{"compound": "amorphous Ga-Zn-O with Ga:Zn = 1:2", "system": "defect-free, quenched sample 6", "method": "LAK ΔSCF on r2SCAN geometries", "remark": "such values missed their lab check; a learned potential made the glass", "change in the mean binding-energy difference O 1s less Ga 2p (relative to crystalline β-Ga2O3) [eV]": -0.13, "change in the mean binding-energy difference O 1s less Zn 2p (relative to crystalline ZnO) [eV]": -0.19}
{"compound": "amorphous Ga-Zn-O with Ga:Zn = 2:1", "system": "defect-free, quenched sample 6", "method": "LAK ΔSCF on r2SCAN geometries", "remark": "such values missed their lab check; a learned potential made the glass", "change in the mean binding-energy difference O 1s less Ga 2p (relative to crystalline β-Ga2O3) [eV]": -0.10, "change in the mean binding-energy difference O 1s less Zn 2p (relative to crystalline ZnO) [eV]": 0.05}